We ran a dielectric-dependent hybrid + SOC on La0.5Y0.5Ga0.25Sc0.75O3/LaScO3 on La0.5Y0.5Ga0.25Sc0.75O3(001) (remark: this method failed a lab check: barrier for electrons) and found that its ΔEc (LaScO₃ relative to La₀.₅Y₀.₅Ga₀.₂₅Sc₀.₇₅O₃) is -0.248 eV.